DFT results

Formula  Symmetry  Case  Method  Remark  Result
Sr2CaZn3Sn4  C222  substitutional Ba on the Sr site (BaSr), substituted fraction x = 1/6  r2SCAN meta-GGA  -  density of states within about 0.4 eV of the Fermi energy 0.249 states/eV per atom
Sr2Au3Al4Sb  P-4m2  neutral H interstitial, 30-atom cell  r2SCAN meta-GGA  -  density of states within about 0.4 eV of the Fermi energy 0.363 states/eV per atom
In4AlN2As3  P1  neutral interstitial N (N_i), 30 atoms/cell  HSE06 hybrid DFT  -  density of states within about 0.4 eV of the Fermi energy 0.152 states/eV per atom
Pt11Al5  P2/m  -  vdW-DF2  -  density of states within about 0.4 eV of the Fermi energy 0.364 states/eV per atom
Fe2IrCo2NiGa2  P-4m2  neutral Ir vacancy, 32-atom cell  AM05  -  density of states within about 0.4 eV of the Fermi energy 0.762 states/eV per atom; spin polarisation in the vicinity of the Fermi level -41.14 %; net spin magnetisation per cell 32.64 Bohr magnetons; largest single-site spin moment (m_max) 2.733 Bohr magnetons
Ca3HfPd4  P4/mmm  neutral interstitial C (C_i), 32 atoms/cell  OFR2  -  density of states within about 0.4 eV of the Fermi energy 0.472 states/eV per atom
Ti5Ru4Pd  P4/mmm  -  r²SCAN+SOC  -  density of states within about 0.4 eV of the Fermi energy 0.598 states/eV per atom
Ti2Nb3CN4  P-6m2  neutral Ti vacancy, 40-atom cell  DFT-LDA  -  density of states within about 0.4 eV of the Fermi energy 0.368 states/eV per atom
Zr2TiSi2  P4/mbm  -  vdW-DF  -  density of states within about 0.4 eV of the Fermi energy 0.861 states/eV per atom
U2Ir2In  P4/mbm  Sn substituting for In, 1 in 6  r2SCAN meta-GGA  -  density of states within about 0.4 eV of the Fermi energy 1.285 states/eV per atom; spin polarisation in the vicinity of the Fermi level 46.36 %; net spin magnetisation per cell 20.79 Bohr magnetons; largest single-site spin moment (m_max) 1.796 Bohr magnetons
Hf5CdSi4  P1  dopants on nearby sites  HISS  -  density of states within about 0.4 eV of the Fermi energy 0.345 states/eV per atom
Ti2TaGe2  P4/mbm  neutral Ta-site vacancy (VTa), 30 atoms/cell  DFT-LDA  -  density of states within about 0.4 eV of the Fermi energy 0.618 states/eV per atom
Na2AgPbCl6  R3  S substituting for Cl (site 2 of 2), 1 in 24  DFT-LDA  -  density of states within about 0.4 eV of the Fermi energy 0.312 states/eV per atom
MgSc2Zr  P4/mmm  -  sX-LDA  -  density of states within about 0.4 eV of the Fermi energy 0.917 states/eV per atom
SnNb2MoS8  P3m1  substitutional Sb on the Nb site (SbNb) (site 2 of 2), substituted fraction x = 1/6  r²SCAN+D3(BJ)  -  density of states within about 0.4 eV of the Fermi energy 0.247 states/eV per atom; spin polarisation in the vicinity of the Fermi level -18.54 %; largest single-site spin moment (m_max) 0.458 Bohr magnetons
FeIr3  Pm-3m  substitutional Mg on the Fe site (MgFe), substituted fraction x = 1/8  r2SCAN meta-GGA  -  density of states within about 0.4 eV of the Fermi energy 0.912 states/eV per atom; spin polarisation in the vicinity of the Fermi level 21.37 %; largest single-site spin moment (m_max) 3.241 Bohr magnetons
Sr2AuIn7  Cmm2  -  DFT (PBEsol)  -  density of states within about 0.4 eV of the Fermi energy 0.307 states/eV per atom
CaAg3Ga2  P6/mmm  neutral Ga antisite on the Ag site (GaAg), 36 atoms/cell  HSE06 hybrid DFT  -  density of states within about 0.4 eV of the Fermi energy 0.326 states/eV per atom
Nb2W2CN3  P3m1  Ti substituting for Nb (site 1 of 4), 25% Ti  AM05  -  density of states within about 0.4 eV of the Fermi energy 0.245 states/eV per atom
TiNb15  Pm-3m  neutral Nb-site vacancy (VNb) (site 1 of 4), 32 atoms/cell  OFR2  -  density of states within about 0.4 eV of the Fermi energy 1.327 states/eV per atom
Mg4YCu2  R-3m  -  DFT-LDA  -  density of states within about 0.4 eV of the Fermi energy 0.351 states/eV per atom
Ti7Co6  R-3m  neutral interstitial O (O_i), 52 atoms/cell  r²SCAN+rVV10  -  density of states within about 0.4 eV of the Fermi energy 1.000 states/eV per atom
Ba4CaAl5Sn  P-6m2  substitutional Pb on the Sn site (PbSn), substituted fraction x = 1/4  r2SCAN meta-GGA  doubtful  density of states within about 0.4 eV of the Fermi energy 0.303 states/eV per atom
MnMoP2  P63/mmc  neutral Mn-on-P antisite, 32-atom cell  HSE06 hybrid DFT  -  density of states within about 0.4 eV of the Fermi energy 0.323 states/eV per atom; spin polarisation in the vicinity of the Fermi level -37.08 %; largest single-site spin moment (m_max) 3.520 Bohr magnetons
LaRhNiSnSb  P4/nmm  neutral Rh antisite on the Sb site (RhSb), 30 atoms/cell  AM05  -  density of states within about 0.4 eV of the Fermi energy 0.675 states/eV per atom
MgPtPd2  P4/mmm  substitutional Zn on the Pd site (ZnPd), substituted fraction x = 1/16  HSE06 hybrid DFT  -  density of states within about 0.4 eV of the Fermi energy 0.539 states/eV per atom
4Hb-TaS2  P6_3/mmc  substitutional Nb on the Ta site (NbTa) (site 1 of 2), substituted fraction x = 1/12  r²SCAN+D3(BJ)  -  density of states within about 0.4 eV of the Fermi energy 0.515 states/eV per atom
In3Ga3PSb5  Pmm2  -  DFT (PBEsol)  -  density of states within about 0.4 eV of the Fermi energy 0.061 states/eV per atom
Sr2Ti2Bi2OF2  Fmmm  substitutional Sb on the Bi site (SbBi), substituted fraction x = 1/8  r²SCAN+D3(BJ)+SOC  doubtful: the cell may not be fully relaxed  density of states within about 0.4 eV of the Fermi energy 0.319 states/eV per atom
TaW4N5  P-6m2  neutral Ta-site vacancy (VTa), 40 atoms/cell  DFT (PBEsol)  -  density of states within about 0.4 eV of the Fermi energy 0.429 states/eV per atom
FePd9Sn2  P4/mmm  neutral interstitial O (O_i), 24 atoms/cell  DFT (PBEsol)  -  density of states within about 0.4 eV of the Fermi energy 0.616 states/eV per atom; spin polarisation in the vicinity of the Fermi level -22.54 %; net spin magnetisation per cell 8.986 Bohr magnetons; largest single-site spin moment (m_max) 3.380 Bohr magnetons
TiAgCu4  F-43m  substitutional Zn on the Cu site (ZnCu), substituted fraction x = 1/16  r2SCAN meta-GGA  -  density of states within about 0.4 eV of the Fermi energy 0.545 states/eV per atom